Simulation summary

When a (001)-oriented surface of tetragonal ZnSb2 in P4_32_12 (film thickness 10.5 Å) is calculated with DFT (PBEsol), the ionization energy is 4.41 eV.